Within r2SCAN+rVV10, C7H13N3O3 [P21] is found to have a nearest-neighbour H–N distance of 1.03 Å, a nearest-neighbour C–H distance of 1.08 Å, a nearest-neighbour C–O distance of 1.23 Å and a nearest-neighbour C–N distance of 1.37 Å. Mg$_5$Ga$_6$ intermetallic [Cmmm, #65] was studied in r2SCAN meta-GGA, where its λ$_{dip}$ (reflectance) equals 520 nm and its reflectance at the dip minimum equals 59 %. Within r2SCAN meta-GGA, ZrFeBC [P4/nmm] is found to have a Zr 4d partial density of states at the Fermi level per eV per Zr atom of 0.22, a Fe 3d partial density of states at the Fermi level per eV per Fe atom of 0.42, a B 2p partial density of states at the Fermi level per eV per B atom of 0.12 and a C 2p partial density of states at the Fermi level per eV per C atom of 0.12. Within r2SCAN meta-GGA, Zn$_4$Al$_3$ intermetallic [P$\bar{1}$, #2] is found to have a stiffness coefficient c$_{24}$ of 22.5 GPa, a stiffness coefficient c$_{25}$ of -0.1 GPa, a stiffness coefficient c$_{26}$ of -2.3 GPa, a stiffness coefficient c$_{34}$ of -28.6 GPa, a stiffness coefficient c$_{35}$ of 1.2 GPa and a stiffness coefficient c$_{36}$ of 0.5 GPa. Within r2SCAN meta-GGA, Ti$_6$RhPd$_5$ intermetallic [Immm, #71] is found to have a resistivity–mean free path product along the worst axis of 12.5 ×10⁻¹⁶ Ω m². Within r2SCAN meta-GGA, Tl2Sr3O6 [Pbam] is found to have a nearest-neighbour Tl–O distance of 2.07 Å and a nearest-neighbour Sr–O distance of 2.47 Å. C$_{12}$H$_{23}$PSe [P$\bar{1}$, #2] was studied in r2SCAN+rVV10, where its electron effective mass at 7° from the normal to the bc plane equals 0.82 m₀, its effective mass of electrons at an angle of 10° to [01$\bar{1}$] equals 5.6 m₀ and its effective mass of electrons at an angle of 15° to [011] equals 9.8 m₀. Within r2SCAN meta-GGA, the rhodium gallium antimonide Rh$_5$Ga$_2$Sb [Pbam, #55] is found to have a bare plasma frequency ω$_{pl}$ of 2.26 eV, a Fermi-surface rms average of v$_F$ of 1.98 ×10⁵ m/s, a resistivity–mean free path product (ρλ) of 20.9 ×10⁻¹⁶ Ω m², a ħω_p,min of 2.03 eV, a highest plasma frequency ω$_p$ in any direction of 2.57 eV and a best-axis ρλ of 17.3 ×10⁻¹⁶ Ω m². FeGe$_2$ (iron digermanide) [Fm$\bar{3}$m, #225] was studied in r2SCAN meta-GGA, where its Fe 3d partial density of states at the Fermi level per eV per Fe atom equals 1.00, its Ge 4s partial density of states at the Fermi level per eV per Ge atom equals 0.045 and its Ge 4p partial density of states at the Fermi level per eV per Ge atom equals 0.19. Within r2SCAN meta-GGA, Ag2ZnO4 [I41/a] is found to have a theoretical density of 7.08 g/cm³. Ag$_{12}$TeO$_7$ [R$\bar{3}$, #148] was studied in r2SCAN meta-GGA, where its electronic density of states at the Fermi level N(E$_F$) equals 0.22 per eV per atom. KHoS2 [R-3m] was studied in r2SCAN+rVV10 (remark: 4f levels left out), where its energy above hull (E$_{hull}$) equals 0.0 meV atom⁻¹ and its theoretical density equals 4.43 g/cm³.